First-principles data

formula & symmetry & system & theory & binding energy of one added H atom [eV] & volume that one added H atom takes up [Å³] & change of the cell's net moment with one H atom added [μB] & net moment lost on adding one H atom [μB] \\
\hline
Al1 Fe2 Ni3 & P4/mmm & interstitial hydrogen & r2SCAN meta-GGA & -0.17 & 2.1 & 0.08 & -0.08 \\